DFT results

- monoclinic WO3 (P21/c): r2SCAN meta-GGA (remark: doubtful: two programs disagree under PBEsol) calculated min. direct gap 2.099 eV; vs expt.: smallest direct gap = 3.5 eV (direct optical gap, photoelectrochemical)
- intermetallic BaAgGa3 (I-4m2, tetragonal): HSE06 hybrid DFT electronic density of states near the Fermi level (within about 0.2 eV) 0.375 states/eV per atom
- Ni6Ge2Si (P-62m, hexagonal), -1% biaxial strain parallel to (0001): HSE06 hybrid DFT electronic density of states near the Fermi level (within about 0.2 eV) 0.211 states/eV per atom
- intermetallic Co3Ag2Ni3 (P3m1, trigonal): r2SCAN+rVV10 ΔH_f 0.18 eV atom⁻¹
- Na2CdPbO4 (sodium cadmium lead oxide) (I-42m, tetragonal): r2SCAN meta-GGA ΔH_f -1.29 eV atom⁻¹
- BaCu4As2 (barium copper arsenide) (Cmmm, orthorhombic), 15 GPa: r2SCAN meta-GGA (remark: doubtful: two programs disagree under PBEsol) unit-cell edge length a 3.947 Å, longest Cu bond length in the first coordination shell 2.797 Å
- MoRu3Ge2 (molybdenum ruthenium germanide) (P4/mmm, tetragonal): DFT (PBEsol) electronic density of states near the Fermi level (within about 0.2 eV) 0.552 states/eV per atom, G_VRH 112.5 GPa, Hill Young's modulus E_H 295.6 GPa, elastic tensor component C11 452.1 GPa, elastic tensor component C12 137.6 GPa, elastic tensor component C13 202.4 GPa
- SrAuZn2Ge (strontium gold zinc germanide) (I4mm, tetragonal): DFT (PBEsol) volume 20.0 Å³ per atom